r2SCAN+rVV10 run on monoclinic HfO₂(001) after fluorination, with 7.6 F atoms/nm² in bridge sites, surface O atom (bonded to 2 Hf, and to C of the adsorbate; 0.1 Å below the adsorbate-free surface's top heavy atom) beside intact adsorbed hexafluoroacetylacetone (enol), coverage 0.95 per nm² (remark: one of several forms of this termination; the surface is metastable, as it has a lower form; at best metastable, as a reacted form is lower) finished: distance from O to its nearest bonded Hf neighbour = 2.07 Å, length of the longest oxygen–hafnium bond = 2.17 Å, d(O–C_ads) = 1.45 Å